Calculated properties

With r²SCAN+rVV10, we obtain for ZrSc2Cs2S6 (C2/m, No. 12) a volume of 27 Å³/atom.
With r²SCAN+U, we obtain for Ni2V3WP6O24 (P1, No. 1) a field gradient Vzz (W) of -35.0 ×10²¹ V/m² and a field gradient's asymmetry (W) of 0.02.